We ran PET-OMAD-S (machine-learned potential) on Ge3Sn in P3m1 and found that its volume is 25.6 Å³/atom. We ran r2SCAN+rVV10 on LiMn3S4F2 in P-3m1 (+2% uniaxial strain along [11-20]) and found that its magnetic moment is 1.20 μB/atom. We ran HSE12s on BeCd3Se2Te2 in Pmm2 and found that its volume is 28.6 Å³/atom. We ran WC on KRb2TlCl6 in R-3, no. 148 (remark: without LO-TO splitting) and found that its highest zone-center phonon is 252 cm-1.